Calculated properties

| Crystal | Space group | Case | Functional | Result |
|---|---|---|---|---|
| Ca3Cd | Pm-3m, #221 | - | r2SCAN | density of states within about 0.2 eV of the Fermi level 1.068 states/eV per atom |
| MgCd2ZnSO3 | Pm, #6 | +1.6% uniaxial strain along [010], other dimensions held | SevenNet-0 (machine-learned potential) | lowest optical phonon at the zone centre (negative if imaginary) 62.08 cm⁻¹ |